Computed values

When Zn5Cu4Ni (space group P4/mmm) is calculated with PET-OMat-S (machine-learned potential), the VRH shear modulus G is 38.87 GPa, the aggregate Young's modulus Y (VRH) is 105.0 GPa, the c11 is 168.3 GPa, the c12 is 74.12 GPa, the c13 is 110.6 GPa and the c33 is 129.0 GPa.